{"compound": "bare HfO₂(001) (monoclinic, rearranged, 8.5 HBr adsorbed per nm²)", "system": "removal of one surface atom as H2O(g), lateral cell area of 1.05 nm²", "method": "HSE06//r²SCAN+rVV10", "remark": "not checked against measurements; a rebuilt layer, which a real surface needn't reach; an upper bound", "lowest-energy removal cost among the sites examined, any ligands taken off the surface [eV]": 1.40}